{"formula": "HfO2:Ba (Pca2₁, 3.12% cation-site substitution, 1.56% of O sites vacant for charge balance)", "case": "film orientation (001), biaxial strain -2%, alloy model: one Hf31BaO63 SQS, domain state: single, tensor axes: 1 = long axis, 3 = P direction from the fluorite reference", "xc": "r²SCAN", "remark": "not checked against measurements", "elastic stiffness C11 [GPa]": 442, "elastic stiffness C22 [GPa]": 387, "elastic stiffness C33 [GPa]": 410, "elastic stiffness C23 [GPa]": 141, "elastic stiffness C13 [GPa]": 133, "elastic stiffness C12 [GPa]": 183}
{"formula": "wurtzite-structure GaN containing 8.33 at.% zinc and 8.33 at.% hafnium relative to total cations", "case": "zero stress, single Ga40Zn4Hf4N48 SQS, monodomain state", "xc": "r²SCAN", "remark": "not checked against measurements", "elastic stiffness C11 [GPa]": 327, "elastic stiffness C12 [GPa]": 134, "elastic stiffness C13 [GPa]": 105, "elastic stiffness C33 [GPa]": 333, "elastic stiffness C44 [GPa]": 86}
{"formula": "Hf0.5Zr0.5O2:Zn (Pca2₁, 3.12% cation-site substitution, 1.56% of O sites vacant for charge balance)", "case": "film orientation (001), biaxial strain 0%, alloy model: one Zr16Hf15ZnO63 SQS, domain state: single, tensor axes: 1 = long axis, 3 = P direction from the fluorite reference", "xc": "LDA", "remark": "not checked against measurements", "elastic stiffness C11 [GPa]": 388, "elastic stiffness C22 [GPa]": 388, "elastic stiffness C33 [GPa]": 383, "elastic stiffness C23 [GPa]": 133, "elastic stiffness C13 [GPa]": 127, "elastic stiffness C12 [GPa]": 157}
{"formula": "wurtzite AlN with In on 16.7% of the cation sites", "case": "(0001) film at -1% biaxial strain, one quasi-random Al40In8N48 cell, single domain", "xc": "GGA-PBEsol", "remark": "not checked against measurements", "elastic stiffness C11 [GPa]": 355, "elastic stiffness C12 [GPa]": 143, "elastic stiffness C13 [GPa]": 106, "elastic stiffness C33 [GPa]": 362, "elastic stiffness C44 [GPa]": 92}
{"formula": "Al- and Ta-codoped o-ZrO2 (Pca2₁), Al at 12.5% and Ta at 12.5% of the cation sublattice", "case": "zero stress, single Zr24Al4Ta4O64 SQS, single domain, axis 1 ∥ long axis, axis 3 ∥ P (fluorite reference)", "xc": "LDA", "remark": "not checked against measurements", "elastic stiffness C11 [GPa]": 318, "elastic stiffness C22 [GPa]": 363, "elastic stiffness C33 [GPa]": 364, "elastic stiffness C23 [GPa]": 126, "elastic stiffness C13 [GPa]": 90, "elastic stiffness C12 [GPa]": 122}
{"formula": "polar orthorhombic (Pca21) ZrO2 with Y on 12.5% of the cation sites and Mo on 6.25% of the cation sites", "case": "stress-free, one quasi-random Zr26Y4Mo2O64 cell, single domain, axis 1 the long one and 3 along the polarization as counted from fluorite", "xc": "GGA-PBEsol", "remark": "not checked against measurements", "elastic stiffness C11 [GPa]": 298, "elastic stiffness C22 [GPa]": 332, "elastic stiffness C33 [GPa]": 335, "elastic stiffness C23 [GPa]": 112, "elastic stiffness C13 [GPa]": 93, "elastic stiffness C12 [GPa]": 115}
{"formula": "wurtzite ZnO with substitutional Na on 4.17% of cations, charge-compensated by O vacancies on 2.08% of the O sublattice", "case": "zero stress, single Zn46Na2O47 SQS, monodomain state", "xc": "GGA-PBEsol", "remark": "not checked against measurements", "elastic stiffness C11 [GPa]": 185, "elastic stiffness C12 [GPa]": 113, "elastic stiffness C13 [GPa]": 99, "elastic stiffness C33 [GPa]": 189, "elastic stiffness C44 [GPa]": 33}
{"formula": "polar orthorhombic ZrO2 (space group Pca2_1) with compensating V_O on 1.56% of O sites and Y on 6.25% of cation sites, the dopants filling adjacent cation planes normal to the b axis in turn", "case": "at zero stress, Zr30Y2O63 supercell without domain walls, tensor axes: 1 long axis, 3 along P (P = 0 in fluorite)", "xc": "r²SCAN", "remark": "not checked against measurements", "elastic stiffness C11 [GPa]": 338, "elastic stiffness C22 [GPa]": 371, "elastic stiffness C33 [GPa]": 368, "elastic stiffness C23 [GPa]": 121, "elastic stiffness C13 [GPa]": 101, "elastic stiffness C12 [GPa]": 131}
{"formula": "Hf0.5Zr0.5O2:Ca (Pca2₁, 3.12% cation-site substitution, 1.56% of O sites vacant for charge balance)", "case": "film orientation (111), biaxial strain 0%, alloy model: one Zr16Hf15CaO63 SQS, domain state: single, tensor axes: 1 = long axis, 3 = P direction from the fluorite reference", "xc": "GGA-PBEsol", "remark": "not checked against measurements", "elastic stiffness C11 [GPa]": 363, "elastic stiffness C22 [GPa]": 374, "elastic stiffness C33 [GPa]": 370, "elastic stiffness C23 [GPa]": 127, "elastic stiffness C13 [GPa]": 117, "elastic stiffness C12 [GPa]": 146}
{"formula": "Mg-doped wurtzite ZnO with Mg on 66.7% of cation sites", "case": "(0001) film, εxx = εyy = -2%, single SQS cell (Mg32Zn16O48), single ferroelectric domain", "xc": "r2SCAN+rVV10", "remark": "not checked against measurements", "elastic stiffness C11 [GPa]": 215, "elastic stiffness C12 [GPa]": 124, "elastic stiffness C13 [GPa]": 105, "elastic stiffness C33 [GPa]": 216, "elastic stiffness C44 [GPa]": 43}
{"formula": "Lu-doped wurtzite Al0.67Sc0.33N with Lu on 2.08% of cation sites", "case": "zero stress, single Al31Sc16LuN48 SQS, monodomain state", "xc": "LDA", "remark": "not checked against measurements", "elastic stiffness C11 [GPa]": 306, "elastic stiffness C12 [GPa]": 158, "elastic stiffness C13 [GPa]": 142, "elastic stiffness C33 [GPa]": 181, "elastic stiffness C44 [GPa]": 102}
{"formula": "HfO2 (Pca2₁) doped with Zr at 75% of the cation sublattice", "case": "zero stress, single Zr24Hf8O64 SQS, single domain, axis 1 ∥ long axis, axis 3 ∥ P (fluorite reference)", "xc": "HSE", "remark": "not checked against measurements", "elastic stiffness C11 [GPa]": 363, "elastic stiffness C22 [GPa]": 410, "elastic stiffness C33 [GPa]": 402, "elastic stiffness C23 [GPa]": 132, "elastic stiffness C13 [GPa]": 103, "elastic stiffness C12 [GPa]": 139}
{"formula": "wurtzite Al0.75Sc0.25N with substitutional Zn on 18.8% of cations, charge-compensated by N vacancies on 6.25% of the N sublattice", "case": "zero stress, single Al27Sc12Zn9N45 SQS, monodomain state", "xc": "HSE", "remark": "not checked against measurements", "elastic stiffness C11 [GPa]": 260, "elastic stiffness C12 [GPa]": 125, "elastic stiffness C13 [GPa]": 109, "elastic stiffness C33 [GPa]": 188, "elastic stiffness C44 [GPa]": 82}
{"formula": "wurtzite-structure AlN containing 16.7 at.% magnesium and 16.7 at.% titanium relative to total cations", "case": "zero stress, single Al32Mg8Ti8N48 SQS, monodomain state", "xc": "GGA-PBEsol", "remark": "not checked against measurements", "elastic stiffness C11 [GPa]": 309, "elastic stiffness C12 [GPa]": 136, "elastic stiffness C13 [GPa]": 119, "elastic stiffness C33 [GPa]": 235, "elastic stiffness C44 [GPa]": 93}
{"formula": "wurtzite-type GaN", "case": "stress-free, single domain", "xc": "HSE", "elastic stiffness C11 [GPa]": 368, "elastic stiffness C12 [GPa]": 134, "elastic stiffness C13 [GPa]": 97, "elastic stiffness C33 [GPa]": 401, "elastic stiffness C44 [GPa]": 100}
{"formula": "ZrO2:Ba (Pca2₁, 3.12% cation-site substitution, 1.56% of O sites vacant for charge balance)", "case": "film orientation (001), biaxial strain -3%, alloy model: one Zr31BaO63 SQS, domain state: single, tensor axes: 1 = long axis, 3 = P direction from the fluorite reference", "xc": "GGA-PBEsol", "remark": "not checked against measurements", "elastic stiffness C11 [GPa]": 425, "elastic stiffness C22 [GPa]": 335, "elastic stiffness C33 [GPa]": 374, "elastic stiffness C23 [GPa]": 140, "elastic stiffness C13 [GPa]": 136, "elastic stiffness C12 [GPa]": 196}